First-principles data

Q: What does r2SCAN+U give for IrFeO4 [#13]?
A: The saturation magnetization is 0.58 T and the DOS spin polarization at E_F is 74 %.

Q: What does DFT (r2SCAN) give for Ga4Fe3Sc2 [#69]?
A: The saturation magnetization is 0.43 T and the DOS spin polarization at E_F is -30 %.

Task: estimate the DFT (r2SCAN) result for KGd(SO4)2·H2O [#14].
Answer: saturation magnetization 0.43 T

Task: estimate the r2SCAN+rVV10 result for Y6RhTe5 [C2/m].
Answer: saturation magnetization 0.031 T and DOS spin polarization at E_F -59 %

Q: What does DFT (r2SCAN) give for RhFeTi6 [#139]?
A: The saturation magnetization is 0.058 T and the DOS spin polarization at E_F is -1 %.

Q: What does r2SCAN+rVV10 give for K3PoS2 [#189]?
A: The saturation magnetization is 0.006 T and the DOS spin polarization at E_F is -63 %.

Task: estimate the DFT (r2SCAN) result for In2Ni9Mg [#166].
Answer: saturation magnetization 0.28 T and DOS spin polarization at E_F -55 %

Q: What does DFT (r2SCAN) give for AlFe6Ge [#187]?
A: The saturation magnetization is 1.80 T and the DOS spin polarization at E_F is -25 %.

Task: estimate the DFT (r2SCAN) result for NiRhPdGa [F-43m].
Answer: saturation magnetization 0.24 T and DOS spin polarization at E_F -82 %

Task: estimate the DFT (r2SCAN) result for Zr4PaS8 [#166].
Answer: saturation magnetization 0.026 T and DOS spin polarization at E_F 8 %

Q: What does r2SCAN+rVV10 give for PuYK2Se4 [#10]?
A: The saturation magnetization is 0.25 T.

Task: estimate the r2SCAN+rVV10 result for PuAgRb2Cl6 [#87].
Answer: saturation magnetization 0.20 T

Q: What does DFT (r2SCAN) give for Cr2MoV [#225]?
A: The saturation magnetization is 0.15 T and the DOS spin polarization at E_F is -34 %.

Q: What does DFT (r2SCAN) give for EuZn(OH)4·H2O [#2]?
A: The saturation magnetization is 0.63 T and the DOS spin polarization at E_F is 90 %.

Task: estimate the DFT (r2SCAN) result for NaYbP2S6 [P-1].
Answer: saturation magnetization 0.051 T and DOS spin polarization at E_F -77 %

Task: estimate the r2SCAN+rVV10 result for NpIn2CsI6 [#146].
Answer: saturation magnetization 0.097 T